Computed values

2×1-reconstructed Si(100) slab with both atoms of every dimer singly F-terminated, Sn atom (in C6H18N3Sn; bonded to 3 N, and to F of the surface) of reacted Sn(NMe2)4 (split into C6H18FN3Sn (with F from the slab, with no bond to the surface) and C2H6N (on Si)), coverage 0.85 per nm² / HSE06 ΔSCF on r2SCAN+rVV10 geometries (remark: not checked against measurements; other products may be lower) / Sn 3d5/2 CLS relative to Sn with 4 N neighbors in gaseous Sn(N(CH3)2)4 1.11 eV
(101)-oriented α-cristobalite SiO$_{2}$ with 4.9 × 10¹⁴ surface F atoms/cm², Sn atom (bonded to 4 N) of intact adsorbed Sn(NMe2)4, coverage 0.61 per nm² / PBEsol ΔSCF on r2SCAN+rVV10 geometries (remark: not checked against measurements) / Sn 3d5/2 CLS relative to Sn with 4 N neighbors in gaseous Sn(N(CH3)2)4 1.14 eV